Simulation summary

| compound | case | method | remark | intensity-weighted average harmonic wavenumber [cm⁻¹] | harmonic vibrational frequency upon H-to-D isotopic substitution [cm⁻¹] |
|---|---|---|---|---|---|
| α-cristobalite SiO2(101) with 4.9 single silanols per nm² | band of the Si-O stretch of OH bonded to Si (mixed with the bend of OH bonded to Hf and Si; motion of the slab's own bonds; 2 modes per cell) at the reacting site after the step Hf-O-H* + Zr(NMe2)4 → Hf-O-Zr(NMe2)3* + HNMe2 (earlier: HfCl4 binds at O-H and loses Cl as HCl, then H2O replaces the grafted group's Cl with OH, releasing HCl (three times)), 1.6 nm² cell | r²SCAN+rVV10 | such values missed their lab check in r2SCAN+rVV10; the product may have lower forms | 998 | 930 |